{"compound": "As2 C2 Nb3 Ti1", "space_group": "P3m1, No. 156", "method": "PET-MAD-S 1.6 (machine-learned potential)", "cell volume per atom [Å³/atom]": 14}